thermal ALD of Mo on Mo(111) from Mo((CH3)3CN)2(N(CH3)2)2, then B2H6 (doses: 10 Pa for 2 s then 100 Pa for 10 s, with 5 s purges) was studied in a mean-field microkinetic model on optB88-vdW//rev-vdW-DF2 (worse than guessing on published processes) (remark: this model missed its lab check; the model has no sink for the precursor's carbon, so any that stays limits growth; saturation is unsure, as dense layers rebuild the surface; no growth of Mo, with solid BN favoured; that may be false, as this functional puts deposition too far uphill), where its net growth per cycle (GPC) of Mo at 100 °C equals 0.00 atoms/nm².